According to r²SCAN, HfTi$_{2}$Nb$_{3}$ [P$\bar{1}$, triclinic] has a mean Bader basin volume (Hf) of 18.9 Å³, a mean Bader basin volume (Ti) of 13.6 Å³ and a mean Bader basin volume (Nb) of 21.4 Å³.
According to r2SCAN+rVV10, Ba$_{12}$Pd$_{5}$Cu [C2/m, monoclinic] has a mean Bader basin volume (Ba) of 46.7 Å³, a mean Bader basin volume (Pd) of 42.7 Å³ and a mean Bader basin volume (Cu) of 41.4 Å³.
According to r²SCAN, Hf4PdN2 [Cmcm] has a mean Bader basin volume (Hf) of 14.0 Å³, a mean Bader basin volume (Pd) of 24.6 Å³ and a mean Bader basin volume (N) of 12.6 Å³.
According to r2SCAN+rVV10, C6H10GdN3O11P2 [C2/c] has a mean Bader basin volume (Gd) of 13.9 Å³, a mean Bader basin volume (C) of 7.7 Å³, a mean Bader basin volume (P) of 3.5 Å³, a mean Bader basin volume (O) of 16.4 Å³, a mean Bader basin volume (N) of 9.1 Å³ and a mean Bader basin volume (H) of 5.0 Å³.
According to r²SCAN, Pd6GaAl [Cmmm] has a mean Bader basin volume (Pd) of 16.6 Å³, a mean Bader basin volume (Ga) of 11.4 Å³ and a mean Bader basin volume (Al) of 6.3 Å³.
At the r2SCAN+rVV10 level, Y$_{2}$Ag$_{3}$GeTe$_{6}$ [C2/m, monoclinic] shows a mean Bader basin volume (Ag) of 21.0 Å³, a mean Bader basin volume (Y) of 16.3 Å³, a mean Bader basin volume (Ge) of 20.1 Å³ and a mean Bader basin volume (Te) of 36.2 Å³.
At the r2SCAN+rVV10 level, C$_{10}$H$_{9}$CuN$_{3}$O$_{6}$PV [P$\bar{1}$, triclinic] shows a mean Bader basin volume (Cu) of 10.1 Å³, a mean Bader basin volume (V) of 7.7 Å³, a mean Bader basin volume (C) of 10.0 Å³, a mean Bader basin volume (P) of 2.8 Å³, a mean Bader basin volume (O) of 16.2 Å³ and a mean Bader basin volume (N) of 12.8 Å³.
At the r²SCAN level, CuAg$_{5}$ [C2/m, monoclinic] shows a mean Bader basin volume (Cu) of 13.3 Å³ and a mean Bader basin volume (Ag) of 17.0 Å³.
According to r²SCAN, Ca$_{3}$Zn$_{9}$Ga$_{2}$ [Immm, orthorhombic] has a mean Bader basin volume (Ca) of 13.9 Å³, a mean Bader basin volume (Zn) of 19.3 Å³ and a mean Bader basin volume (Ga) of 20.2 Å³.
According to r2SCAN+rVV10, RbPbLaCl6 [P-31c] has a mean Bader basin volume (Rb) of 29.1 Å³, a mean Bader basin volume (Pb) of 24.4 Å³, a mean Bader basin volume (La) of 21.0 Å³ and a mean Bader basin volume (Cl) of 37.7 Å³.
At the r²SCAN level, La3Ni2As2N3 [I4/mmm] shows a mean Bader basin volume (La) of 20.2 Å³, a mean Bader basin volume (Ni) of 12.4 Å³, a mean Bader basin volume (As) of 16.3 Å³ and a mean Bader basin volume (N) of 15.7 Å³.
According to r²SCAN, SbO(PO$_{4}$) [C2/c, monoclinic] has a mean Bader basin volume (Sb) of 8.6 Å³, a mean Bader basin volume (P) of 2.7 Å³ and a mean Bader basin volume (O) of 15.1 Å³.
At the r²SCAN level, CrNi5Al6 [Cmmm] shows a mean Bader basin volume (Cr) of 14.6 Å³, a mean Bader basin volume (Ni) of 18.3 Å³ and a mean Bader basin volume (Al) of 6.7 Å³.
According to r2SCAN+rVV10, BiIn$_{2}$AlS$_{6}$ [C2/c, monoclinic] has a mean Bader basin volume (Bi) of 23.2 Å³, a mean Bader basin volume (In) of 17.5 Å³, a mean Bader basin volume (Al) of 5.7 Å³ and a mean Bader basin volume (S) of 30.9 Å³.
According to r²SCAN, Mg$_{14}$SnSb [P$\bar{6}$m2, hexagonal] has a mean Bader basin volume (Mg) of 12.8 Å³, a mean Bader basin volume (Sn) of 55.1 Å³ and a mean Bader basin volume (Sb) of 51.4 Å³.
According to r²SCAN, La$_{3}$Ru$_{2}$Sn$_{3}$ [C2/m, monoclinic] has a mean Bader basin volume (La) of 23.8 Å³, a mean Bader basin volume (Ru) of 22.3 Å³ and a mean Bader basin volume (Sn) of 30.9 Å³.
According to r2SCAN+rVV10, Ba$_{3}$AsAt$_{2}$ [C2/m, monoclinic] has a mean Bader basin volume (Ba) of 31.4 Å³, a mean Bader basin volume (As) of 48.6 Å³ and a mean Bader basin volume (At) of 57.2 Å³.
According to r²SCAN, Ti$_{3}$P [P4$_{2}$/n, tetragonal] has a mean Bader basin volume (Ti) of 13.3 Å³ and a mean Bader basin volume (P) of 21.5 Å³.
At the r²SCAN level, La2AgSn3 [Fmmm] shows a mean Bader basin volume (La) of 25.5 Å³, a mean Bader basin volume (Ag) of 25.3 Å³ and a mean Bader basin volume (Sn) of 31.6 Å³.
At the r2SCAN+rVV10 level, NH$_{4}$BAsO$_{4}$F [Cc, monoclinic] shows a mean Bader basin volume (N) of 14.1 Å³, a mean Bader basin volume (H) of 2.6 Å³, a mean Bader basin volume (B) of 1.1 Å³, a mean Bader basin volume (As) of 7.7 Å³, a mean Bader basin volume (O) of 15.3 Å³ and a mean Bader basin volume (F) of 15.1 Å³.
According to r²SCAN, Li$_{2}$PuZr$_{2}$Se$_{6}$ [C2/m, monoclinic] has a mean Bader basin volume (Li) of 4.0 Å³, a mean Bader basin volume (Pu) of 21.1 Å³, a mean Bader basin volume (Zr) of 14.0 Å³ and a mean Bader basin volume (Se) of 34.1 Å³.
According to r²SCAN, MoFeGa [P$\bar{6}$2m, hexagonal] has a mean Bader basin volume (Mo) of 15.2 Å³, a mean Bader basin volume (Fe) of 12.3 Å³ and a mean Bader basin volume (Ga) of 13.5 Å³.
At the r²SCAN level, Rb$_{2}$CoRh$_{2}$S$_{4}$ [Fmmm, orthorhombic] shows a mean Bader basin volume (Rb) of 27.2 Å³, a mean Bader basin volume (Co) of 12.7 Å³, a mean Bader basin volume (Rh) of 19.3 Å³ and a mean Bader basin volume (S) of 26.4 Å³.
According to r2SCAN+U, La$_{3}$PuO$_{8}$ [Cmcm, orthorhombic] has a mean Bader basin volume (La) of 18.5 Å³, a mean Bader basin volume (Pu) of 12.8 Å³ and a mean Bader basin volume (O) of 13.7 Å³.
According to r²SCAN, YMg$_{4}$Cu$_{2}$ [P4$_{2}$/mnm, tetragonal] has a mean Bader basin volume (Y) of 18.5 Å³, a mean Bader basin volume (Mg) of 10.0 Å³ and a mean Bader basin volume (Cu) of 41.5 Å³.
At the r2SCAN+rVV10 level, MgS [P63/m] shows a mean Bader basin volume (Mg) of 6.5 Å³ and a mean Bader basin volume (S) of 42.4 Å³.
At the r²SCAN level, Cs$_{2}$TeO$_{2}$F$_{4}$ [C2/m, monoclinic] shows a mean Bader basin volume (Cs) of 34.0 Å³, a mean Bader basin volume (Te) of 8.6 Å³, a mean Bader basin volume (O) of 17.6 Å³ and a mean Bader basin volume (F) of 15.6 Å³.
According to r²SCAN, Ca$_{3}$PdGe$_{3}$ [Cmcm, orthorhombic] has a mean Bader basin volume (Ca) of 14.6 Å³, a mean Bader basin volume (Pd) of 26.2 Å³ and a mean Bader basin volume (Ge) of 29.1 Å³.
According to r²SCAN, Ag6PtF12 [R-3] has a mean Bader basin volume (Ag) of 18.2 Å³, a mean Bader basin volume (Pt) of 12.5 Å³ and a mean Bader basin volume (F) of 13.4 Å³.
At the r2SCAN+rVV10 level, SrAg$_{2}$Te$_{2}$ [C2/c, monoclinic] shows a mean Bader basin volume (Ag) of 23.2 Å³, a mean Bader basin volume (Sr) of 20.6 Å³ and a mean Bader basin volume (Te) of 42.3 Å³.
According to r²SCAN, Rb$_{4}$BaU$_{3}$O$_{12}$ [Im$\bar{3}$m, cubic] has a mean Bader basin volume (Rb) of 24.1 Å³, a mean Bader basin volume (Ba) of 22.5 Å³, a mean Bader basin volume (U) of 14.5 Å³ and a mean Bader basin volume (O) of 15.7 Å³.
According to r²SCAN, Ba$_{2}$CaZn$_{3}$ [Cmmm, orthorhombic] has a mean Bader basin volume (Ba) of 30.6 Å³, a mean Bader basin volume (Ca) of 16.5 Å³ and a mean Bader basin volume (Zn) of 35.1 Å³.